Computed values

Formula & Space group & System & Functional & Result \\
\hline
NbNi2 & P63/mmc & (10-10) surface, 4.1 Å film & PBEsol & DOS within ~0.2 eV of E$_{F}$ 1.516 states/eV per atom \\
cubic BiInRh & F-43m, no. 216 & - & PBEsol & DOS within ~0.2 eV of E$_{F}$ 0.435 states/eV per atom; mean Fermi speed 7.400 10⁵ m/s; Hill-averaged shear modulus G$_{H}$ 27.90 GPa; Hill-averaged Young's modulus 76.64 GPa; elastic stiffness coefficient c$_{11}$ 146.5 GPa; elastic stiffness coefficient c$_{12}$ 78.44 GPa \\